Simulation summary

Ga4P2AsSb (P3m1), -2% strain applied along the [1-100] axis | PBEsol | minimum optical phonon frequency ω_min at the Γ point (imaginary modes negative): 39.86 cm-1
Cd2Zn3S2Se3 (Imm2), +0.5% biaxial strain parallel to (001) | PBEsol | minimum optical phonon frequency ω_min at the Γ point (imaginary modes negative): 34.89 cm-1
CaMnCr4Se8 (F-43m), +1% strain applied along the [111] axis | HSE06 | minimum optical phonon frequency ω_min at the Γ point (imaginary modes negative): 83.14 cm-1
YCoIn2 (Cmcm) | r²SCAN | minimum optical phonon frequency ω_min at the Γ point (imaginary modes negative): 86.07 cm-1
B2NP (R3m), +3% biaxial strain parallel to (10-10) | PBEsol | minimum optical phonon frequency ω_min at the Γ point (imaginary modes negative): 294.9 cm-1
Tl2CdZnF6 (Fm-3m), using the Cs2CdZnF6 cell parameters | r²SCAN | minimum optical phonon frequency ω_min at the Γ point (imaginary modes negative): 26.94 cm-1
rhombohedral BaBiO3 (R-3), +2.25% shear strain between [1-100] and [0001] | r²SCAN (remark: doubtful: the cells may differ in a second way, such as a distortion that only some of them made, so their differences needn't come from the stated change) | minimum optical phonon frequency ω_min at the Γ point (imaginary modes negative): 41.00 cm-1
Mn4Pd3Ni (P4/mmm) | MACE-MPA-0 (machine-learned potential) | minimum optical phonon frequency ω_min at the Γ point (imaginary modes negative): 77.37 cm-1
PbSi4C (Imm2), -1.2% strain applied along the [010] axis | PET-OMat-S (machine-learned potential) | minimum optical phonon frequency ω_min at the Γ point (imaginary modes negative): 78.22 cm-1
CaNiF6 (R-3), +1.5% uniaxial strain along [1-100] | PBEsol | minimum optical phonon frequency ω_min at the Γ point (imaginary modes negative): 104.8 cm-1 | average electronic part of the relative permittivity: 2.925 | directionally averaged long-wavelength refractive index: 1.710
MoSeTe (P3m1) | r²SCAN+rVV10 | minimum optical phonon frequency ω_min at the Γ point (imaginary modes negative): 121.4 cm-1
SrCaBr2 (R-3m), -3% strain applied along the [1-100] axis | PBEsol | minimum optical phonon frequency ω_min at the Γ point (imaginary modes negative): 30.49 cm-1